Computed values

| Formula | Space group | Functional | Result |
|---|---|---|---|
| Pd(SO4)2·2H2O | P2_1/c | r2SCAN+rVV10 | theoretical band gap 1.92 eV |
| NiAsTe | Pmn2_1 | DFT-r2SCAN | plasma frequency 4.61 eV; rms Fermi velocity 5.35 ×10⁵ m/s; resistivity times mean free path 13.3 ×10⁻¹⁶ Ω m²; lowest plasma frequency 4.16 eV; highest plasma frequency 4.86 eV; resistivity times mean free path along best axis 12.0 ×10⁻¹⁶ Ω m² |
| AuY2S | Cmcm | DFT-r2SCAN | states at the Fermi level 0.47 per eV per atom |
| InAu2Pd2 | C2/m | DFT-r2SCAN | states at Fermi level with spin-orbit coupling 0.36 per eV per atom |
| ScCsCl4 | Pbcn | r2SCAN+rVV10 | hole mass (along a) 3.3 m_e; hole mass (along c) 5.6 m_e; hole mass (along b) 34 m_e |
| UInCuTe3 | Cmcm | r2SCAN+rVV10 | magnetisation 0.13 T; spin polarisation at Fermi level 87 % |
| Au3MoZr4 | P4/mmm | DFT-r2SCAN | field gradient Vzz (Mo) 10.5 ×10²¹ V/m²; field gradient's asymmetry (Mo) 0.00; quadrupole coupling size (Mo) 5.58 MHz; highest NQR line (Mo) 1.68 MHz |
| CaSrSb2As2 | Pm | r2SCAN+rVV10 | mean Bader basin volume (Sr) 19.5 Å³; mean Bader basin volume (Ca) 14.5 Å³; mean Bader basin volume (Sb) 34.2 Å³; mean Bader basin volume (As) 30.3 Å³ |
| In6Pd3Ba2 | P-62m | DFT-r2SCAN | wavelength (dip in reflectance) 620 nm; reflectance (dip in reflectance) 64 % |
| Ca2NiCoSi4O12 | C2 | r2SCAN+U | volume 11.0 Å³/atom |
| Sn5Y8Ge | I-4 | DFT-r2SCAN | mean Bader charge (Y) 1.57 e; mean Bader charge (Sn) -2.08 e; mean Bader charge (Ge) -2.17 e |
| CuGdEuO4 | I4mm | DFT-HSE06 | theoretical band gap 2.49 eV |